Calculated properties

[r²SCAN] GdRhSi (101) (#62), Gd2Si-terminated, with Rh beneath: outward shift δz of outer Gd atoms with respect to mid-slab = 0.00 Å, outward shift δz of outer Si atoms with respect to mid-slab = -0.12 Å
[r2SCAN with HSE06 band edges] AsCuGa2Se2 (#119), vanadium substituting for Cu (remark: further charges may be stable): double donor level (+2/+1) above Ev = 0.19 eV, double donor level (+2/+1) below Ec = 0.70 eV
[r2SCAN with HSE06 band edges] La2(SeO3)3 (lanthanum(III) selenite) (#62), Y_La center, growth conditions giving the lowest defect formation energy (remark: further charges may be stable): defect formation energy of the 0 charge state for EF at the valence band edge = 0.48 eV
[r²SCAN] InP (indium(III) phosphide), (Se_P–Si_In) defect complex: binding energy of the complex (positive means attraction) for Se_P^• + Si_In^• → (Se_P-Si_In)^•• = -0.58 eV
[r2SCAN with HSE06 band edges] UO2Cl2 (uranyl dichloride) (#62), V_O center, multiplicity 4, Wyckoff letter c, fractional position 0.3, 0.25, 0.94 (remark: further charges may be stable): PL band width W(300 K) for hole capture by the 0 state = 0.50 eV
[r2SCAN with HSE06 band edges] chalcopyrite AlGaN2, N_Al center: double acceptor level (-1/-2) above Ev = 4.16 eV, double acceptor level (-1/-2) below Ec = 0.08 eV
[r²SCAN] RhZn13 (001) (#12), terminated by half a plane of Zn, with Zn and 2 Zn beneath: outward shift δz of outer Zn atoms with respect to mid-slab = -0.94 Å
[r2SCAN+rVV10] AuI (gold monoiodide) (#138), (101)-oriented surface, terminated by half a plane of Au, with I beneath, from the bulk band edges: electron affinity (EA) = 3.80 eV